Simulation summary

NiPdIn₂ [P4/mmm] by vdW-DF2 → θD from elastic constants 168.7 K
BeLi₂SiTe₄ [I4̄] by HISS → θD from elastic constants 223.1 K
ordered AlAs₀.₅Sb₀.₅ [P3m1] by DFT (PBEsol) → θD from elastic constants 316.1 K
ZnIn2Te2Se2 [C2] by DFT (PBEsol) → θD from elastic constants 184.4 K
CsLiMgTe2 [C2/m] by DFT (PBEsol) → θD from elastic constants 169.1 K
ordered In₀.₂₅Ga₀.₂₅Al₀.₅Sb [Cm] by MACE-MPA-0 (machine-learned potential) → θD from elastic constants 229.8 K
Ag₂LiPd₃O₆ [P2/m] by DFT (PBEsol) → θD from elastic constants 252.8 K
Cd₃Be₂Se₅ [R3m] by DFT (PBEsol) → θD from elastic constants 226.2 K
Ge4TeSe3 [R3m] by DFT (PBEsol) → θD from elastic constants 257.9 K
K₃FrBr₄ [Cmmm] by DFT (PBEsol) → θD from elastic constants 138.1 K
Pt₅Mo [Cmmm] by DFT (PBEsol) → θD from elastic constants 312.8 K
LiLa2AuO2Se2 [P-4m2] by DFT (PBEsol) → θD from elastic constants 267.9 K
AlLuO₃ [P2₁/m] by DFT (PBEsol) → θD from elastic constants 452.6 K
TiTaC₂ [Pmmn] by DFT (PBEsol) → θD from elastic constants 705.4 K
Cs2ZnSn [Cmcm] by SevenNet-l3i5 (machine-learned potential) (remark: doubtful: it relaxed to a cell whose proportions differ from the given one's by over 8%) → θD from elastic constants 93.77 K
ordered AlP₀.₅As₀.₅ [Pmn2₁] by GFN1-xTB (tight binding) → θD from elastic constants 392.7 K